Calculated properties

1. RbCuCl4 (C2/c): r2SCAN+rVV10 4p-projected electron count per Rb site in the occupied bands 6.0, occupied Rb 4p band center relative to the valence band maximum -8.53 eV, 3d-projected electron count per Cu site in the occupied bands 9.2, occupied Cu 3d band center relative to the valence band maximum -2.75 eV, 3p-projected electron count per Cl site in the occupied bands 5.5, occupied Cl 3p band center relative to the valence band maximum -1.63 eV
2. C10H6CuN4NiS4 (P4_2/mmc): r2SCAN+rVV10 3d-projected electron count per Cu site in the occupied bands 9.3, occupied Cu 3d band center relative to the valence band maximum -3.91 eV, 3d-projected electron count per Ni site in the occupied bands 8.7, occupied Ni 3d band center relative to the valence band maximum -1.74 eV, 2p-projected electron count per C site in the occupied bands 2.4, occupied C 2p band center relative to the valence band maximum -5.98 eV
3. CaSc2Se3 (Immm): r2SCAN meta-GGA 3d-projected electron count per Sc site in the occupied bands 1.9, centre of gravity of the occupied Sc 3d states with respect to the Fermi energy -3.15 eV, 4p-projected electron count per Se site in the occupied bands 5.0, centre of gravity of the occupied Se 4p states with respect to the Fermi energy -4.94 eV
4. PuHfO3 (Pnma): r2SCAN+U 6d-projected electron count per Pu site in the occupied bands 1.0, occupied Pu 6d band center relative to the valence band maximum -6.37 eV, 5f-projected electron count per Pu site in the occupied bands 5.8, occupied Pu 5f band center relative to the valence band maximum -0.53 eV, 5d-projected electron count per Hf site in the occupied bands 1.8, occupied Hf 5d band center relative to the valence band maximum -6.98 eV